DFT results

Task: estimate the r2SCAN+rVV10 result for a shorted capacitor of wurtzite AlN (0001) between O-ended IrO2(100) electrodes (8 cation planes thick, rutile IrO2 strained to fit the film, single domain, at the interface that the polarization points away from) (remark: not checked against measurements; an electrode reconstructed; an interface reacted).
Answer: surface density of contacts between the film's N and the electrode's O 1.2 per nm², minimum d(N–O) across the interface (film N, electrode O) 1.49 Å, mean interfacial bond length between film N and electrode O 1.49 Å, surface density of contacts between the film's Al and the electrode's O 13.2 per nm², minimum d(Al–O) across the interface (film Al, electrode O) 1.75 Å and mean interfacial bond length between film Al and electrode O 1.81 Å